Calculated properties

cubic CaO$_3$Ru (space group Pm$\bar{3}$m, cubic), in the unit cell of SrRuO$_3$
functional: GGA-PBE
density of states at the Fermi level: 0.346 states/eV per atom
spin polarisation near the Fermi level: -19.34 %
largest spin moment on one atom: 1.482 μB

rhombohedral P$_2$Pd$_2$SrZr (space group R3m, rhombohedral)
functional: GGA-PBEsol
density: 6.163 g/cm³
mean distance to the nearest neighbour: 2.577 Å
lattice constant a: 4.237 Å
lattice constant c: 23.58 Å
mean distance from the P site to its first shell of neighbours: 2.567 Å

Bi$_3$SbTe$_6$, nanosheet, +0.8% in-plane biaxial strain
functional: LDA
energy relative to the unstrained cell: 1.036 meV/atom
mean in-plane stress, positive in tension: 0.630 N/m

scacchite (MnCl2) (space group R-3m)
functional: rev-vdW-DF2
remark: not the ground state
lowest optical phonon at the zone centre (negative if imaginary): 136.8 cm⁻¹